DFT results

Formula & System & Theory & Remark & Result \\
\hline
Mg/Ta co-substituted wurtzite GaN with cation-site fractions of 16.7% Mg and 8.33% Ta & fully relaxed, one Ga$_{36}$Mg$_8$Ta$_4$N$_{48}$ SQS, uniform switching through the layered hexagonal (P6_3/mmc) structure & HSE06 on r²SCAN+rVV10 geometries & - & calculated band gap (at the transition state) 2.3 eV \\
perovskite-phase SrTiO$_3$ with Ba occupying 4 of the Sr sites and Hf occupying 4 of the Ti sites in 8 formula units & one quasirandom cell, free-standing (stress-free), SG Cc (No. 9) & DFT (PBEsol) & not checked against measurements & calculated band gap 2.7 eV \\
zinc blende ZnO co-doped with 8.33% Na and 8.33% Sc on the cation sites & fully relaxed, single Zn$_{40}$Na$_4$Sc$_4$O$_{48}$ SQS & DFT (PBEsol) & the same calculation in HSE06 missed its lab check & calculated band gap (counting any defect levels) 0.8 eV \\
Lu-substituted polar orthorhombic HfO$_2$ with Lu on 6.25% of cation sites and 1.56% of the O sites vacant to compensate it & in-plane lattice fixed to the polar phase's (001) plane at 0% biaxial strain, most stable orientation of this phase, one Hf$_{30}$Lu$_2$O$_{63}$ special quasirandom structure & r²SCAN+rVV10 & not checked against measurements & calculated band gap (counting any defect levels) 3.8 eV \\
a (101) superlattice of rutile TiO2 and SiO2 & 3 and 1 cation planes in turn, stress-free, space group P21/c & HSE06 on r²SCAN+rVV10 geometries & not checked against measurements & calculated band gap 3.5 eV \\
La:HfO$_2$ in the antipolar Pbca phase, 12.5 cation% La, with compensating V_O on 3.12% of O sites & in-plane lattice fixed to the polar phase's (111) plane at +2% biaxial strain, most stable orientation of this phase, one Hf$_{28}$La$_4$O$_{62}$ special quasirandom structure & DFT (PBEsol) & not checked against measurements & calculated band gap (counting any defect levels) 3.9 eV \\
parallel bilayer of CdI2-type ZnBr2 on GaSe in AbbA BcA stacking & sites labeled bottom to top, uppercase for anions and lowercase for cations, strained to the same lattice parameter & HSE06 on r²SCAN+rVV10 geometries & not checked against measurements & calculated band gap 2.9 eV \\
rocksalt MgO with 4 Mg replaced by Cd in a supercell of 16 formula units & one SQS realization, zero-stress geometry, s.g. P1 & HSE06 on r²SCAN+rVV10 geometries & not checked against measurements & calculated band gap 3.6 eV \\